Computed values

Calculations on Hf$_8$Zr$_4$AlGa$_3$ (space group Fmm2) with r²SCAN (remark: doubtful: the cell and its end members may not have kept one structure) yield a mixing energy relative to Hf$_2$ZrAl and Hf$_2$ZrGa in the Pmm2 structure of 0.451 meV atom⁻¹.